Computed values

rhombohedral Cs₂WBr₃Cl₃ (R3m, No. 160), 1:1 superlattice by PBE (remark: doubtful) -> density of states within about 0.4 eV of the Fermi level 0.817 states/eV per atom
tetragonal TiSnSi₂Ge₄ (P4̄2m, No. 111), 1:1 superlattice by PBE -> density of states within about 0.4 eV of the Fermi level 0.294 states/eV per atom, shear modulus (Hill average) 19.33 GPa, Young's modulus (Hill average) 52.30 GPa
ZnCdO2 (P4/mmm) by PBEsol -> density of states within about 0.4 eV of the Fermi level 0.042 states/eV per atom
MnFeCo (I4mm) by LDA -> density of states within about 0.4 eV of the Fermi level 1.399 states/eV per atom, spin polarisation near the Fermi level 14.85 %, largest spin moment on one atom 2.069 μB
antiperovskite Mn₃GaC by PBEsol -> density of states within about 0.4 eV of the Fermi level 0.884 states/eV per atom, spin polarisation near the Fermi level -27.17 %, largest spin moment on one atom 1.336 μB; vs experiment: ordered moment = 1.8 μB (cubic perovskite type, for Mn, 4.2 K, antiferromagnetic state, neutron diffraction)
bismuth-I by r2SCAN (remark: doubtful: the k-mesh, or the interpolation on it, may be too coarse) -> density of states within about 0.4 eV of the Fermi level 0.138 states/eV per atom
orthorhombic MnNiAs (Pmm2, No. 25) by MS2 -> density of states within about 0.4 eV of the Fermi level 0.536 states/eV per atom, spin polarisation near the Fermi level -16.33 %, largest spin moment on one atom 3.284 μB
monoclinic ScVAlAs (Pm, No. 6) by SCAN -> density of states within about 0.4 eV of the Fermi level 0.501 states/eV per atom
trigonal Y₂Au₂SnGe (P3m1, No. 156), 1:1 superlattice by r2SCAN+rVV10 (remark: doubtful) -> density of states within about 0.4 eV of the Fermi level 0.145 states/eV per atom
Ta2TiCN2 (Pm) by TPSS -> density of states within about 0.4 eV of the Fermi level 0.407 states/eV per atom
hcp cobalt by PBEsol (remark: doubtful) -> density of states within about 0.4 eV of the Fermi level 0.979 states/eV per atom, spin polarisation near the Fermi level -46.90 %
monoclinic Ni₂Pt₂GeSi₃ (Pm, No. 6), 2:2 superlattice by PBEsol -> density of states within about 0.4 eV of the Fermi level 0.282 states/eV per atom
orthorhombic Ni₂GeSi (Pmm2, No. 25) by PBEsol -> density of states within about 0.4 eV of the Fermi level 0.318 states/eV per atom
ZrTiNbN3 (P3m1) by r2SCAN -> density of states within about 0.4 eV of the Fermi level 0.390 states/eV per atom
orthorhombic Pd₂SiGe (Pmc2₁, No. 26), 1:1 superlattice by PBE -> density of states within about 0.4 eV of the Fermi level 0.279 states/eV per atom
MoWAl2N4 (P3m1), 2 + 2 superlattice by LDA -> density of states within about 0.4 eV of the Fermi level 0.573 states/eV per atom